Simulation summary

## gaseous Ni(acac)(CH3), acac: acetylacetonate
r2SCAN-D4//ωB97X-D3(BJ) results
remark: the singlet is spin-contaminated, so the true gap may be twice this
relative energy of the singlet (triplet taken as zero): 22.9 kJ mol⁻¹

## gaseous Mo((CH3)3CNH)I3
r2SCAN-D4//ωB97X-D3(BJ) results
remark: the singlet is spin-contaminated, so the true gap may be twice this
relative energy of the singlet (triplet taken as zero): 35.7 kJ mol⁻¹

## gaseous MoClF3
r2SCAN-D4//ωB97X-D3(BJ) results
remark: the singlet is spin-contaminated, so the true gap may be twice this
relative energy of the singlet (triplet taken as zero): 46.5 kJ mol⁻¹

## gaseous Mo(NH2)Cl3
PW6B95-D3(BJ)//ωB97X-D3(BJ) results
remark: the singlet is spin-contaminated, so the true gap may be twice this
relative energy of the singlet (triplet taken as zero): 25.9 kJ mol⁻¹

## gaseous Rh(PH2)Cl2
r2SCAN-D4//ωB97X-D3(BJ) results
remark: the singlet is spin-contaminated, so the true gap may be twice this
relative energy of the singlet (triplet taken as zero): 14.1 kJ mol⁻¹

## gaseous RhOCl(PF3)2
r2SCAN-D4//ωB97X-D3(BJ) results
remark: the singlet is spin-contaminated, so the true gap may be twice this; a species has a lower, rearranged form
relative energy of the singlet (triplet taken as zero): 30.0 kJ mol⁻¹

## gaseous Mo(CH3O)CpCl2
PBE0-D3(BJ)//ωB97X-D3(BJ) results
relative energy of the singlet (triplet taken as zero): 20.6 kJ mol⁻¹

## gaseous Ni(CH3CH(CH3)O)(tmeda)Cl, tmeda: tetramethylethylenediamine
PW6B95-D3(BJ)//ωB97X-D3(BJ) results
relative energy of the singlet (triplet taken as zero): 33.3 kJ mol⁻¹

## gaseous MoCl2F2
ωB97M-V//ωB97X-D3(BJ) results
remark: the singlet is spin-contaminated, so the true gap may be twice this
relative energy of the singlet (triplet taken as zero): 34.8 kJ mol⁻¹

## gaseous Rh(GeH2Cl)Cl2
ωB97M-V//ωB97X-D3(BJ) results
relative energy of the singlet (triplet taken as zero): 2.6 kJ mol⁻¹

## gaseous Ni(PH2)Cl
ωB97M-V//ωB97X-D3(BJ) results
remark: the singlet is spin-contaminated, so the true gap may be twice this
relative energy of the singlet (triplet taken as zero): 23.2 kJ mol⁻¹

## gaseous Ni(Me-amd)I, Me-amd: N,N'-dimethylacetamidinate
PBE0-D3(BJ)//ωB97X-D3(BJ) results
remark: the singlet is spin-contaminated, so the true gap may be twice this
relative energy of the singlet (triplet taken as zero): 35.3 kJ mol⁻¹